Calculated properties

DFT (PBE) gives GePbSi₁₀ in Cm an atomic volume of 22.1 Å^3/atom.
DFT (PBEsol) gives lead tin fluoride (PbSnF₄) in R3̄m an atomic volume of 16.6 Å^3/atom.